| compound | system | theory | remark | maximum ALD window temperature in a 50–400 °C scan [°C] |
|---|---|---|---|---|
| RhH(CO)4/HCOOH thermal ALD process for Rh on Rh(111) | doses: 10 Pa for 2 s then 100 Pa for 10 s, with 5 s purges | a mean-field microkinetic model on optB88-vdW//rev-vdW-DF2 (worse than guessing on published processes) | this model missed its lab check; the model has no sink for the precursor's carbon, so any that stays limits growth; no sign that the precursor is stable | 50 |
| thermal atomic layer deposition of Ir by exposing Ir(111) to (η⁵-C₅H₄Me)Ir(η⁴-1,3-C₆H₈), O2 and CH3OH in that order | doses: 10 Pa for 2 s then 100 Pa for 10 s then 100 Pa for 10 s, with 5 s purges, chd: 1,3-cyclohexadiene | a mean-field microkinetic model on optB88-vdW//rev-vdW-DF2 (worse than guessing on published processes) | this model missed its lab check; the model has no sink for the precursor's carbon, so any that stays limits growth; no sign that the precursor is stable | 250 |
| thermal ALD of Ru on Ru(0001) from Ru(CH2CHCHCH2)(CO)3, then O2, then H2 | doses: 10 Pa for 2 s then 100 Pa for 10 s then 100 Pa for 10 s, with 5 s purges | a mean-field microkinetic model on RPBE//rev-vdW-DF2 (worse than guessing on published processes) | this model missed its lab check; the precursor already loosens a ligand as it lands; the model has no sink for the precursor's carbon, so any that stays limits growth; no sign that the precursor is stable | 400 |
| thermal ALD of Ni2Si on Ni-terminated δ-Ni2Si(100) (axes b < a < c) from Ni(tmeda)Cl2, then SiHCl3, then H2 | doses: 10 Pa for 2 s then 100 Pa for 10 s then 100 Pa for 10 s, with 5 s purges, tmeda: tetramethylethylenediamine | a mean-field microkinetic model on r²SCAN+rVV10//rev-vdW-DF2 (worse than guessing on published processes) | this model missed its lab check; growth from the precursor alone may be false; the model has no sink for the precursor's carbon, so any that stays limits growth; no sign that the precursor is stable; some by-products' volatility is assumed; the precursor may be bound too weakly, as this method favours another spin; a dose's limit may be the assumed depth at some temperatures | 200 |
| thermal ALD of RhSi on Si-terminated MnP-type RhSi(011) (axes b < a < c) from Rh(acac)(CO)2, then SiH2Cl2 | doses: 10 Pa for 2 s then 100 Pa for 10 s, with 5 s purges, acac: acetylacetonate | a mean-field microkinetic model on optB88-vdW//rev-vdW-DF2 (worse than guessing on published processes) | this model missed its lab check; growth from the precursor alone may be false; the precursor already loosens a ligand as it lands; the model has no sink for the precursor's carbon, so any that stays limits growth; no sign that the precursor is stable; some by-products' volatility is assumed | 400 |
| thermal ALD of Mo on Mo(321) using CpMo(CO)2(η3-C3H5) followed by O2 | doses: 10 Pa for 2 s then 100 Pa for 10 s, with 5 s purges | a mean-field microkinetic model on r²SCAN+rVV10//rev-vdW-DF2 (worse than guessing on published processes) | this model missed its lab check; every site acts as a step edge in the model; the precursor already loosens a ligand as it lands; the model has no sink for the precursor's carbon, so any that stays limits growth; no sign that the precursor is stable; saturation is unsure, as dense layers rebuild the surface | 400 |
| thermal ALD of CoSi on Co/Si-terminated CoSi(100) from Co(iPr-dad)2, then SiCl4, then H2 | doses: 10 Pa for 2 s then 100 Pa for 10 s then 100 Pa for 10 s, with 5 s purges, iPr-dad: 1,4-diisopropyl-1,4-diazabutadiene | a mean-field microkinetic model on r²SCAN+rVV10//rev-vdW-DF2 (worse than guessing on published processes) | this model missed its lab check; growth from the precursor alone may be false; the model has no sink for the precursor's carbon, so any that stays limits growth; no sign that the precursor is stable; the slab's lower magnetic state isn't used | 400 |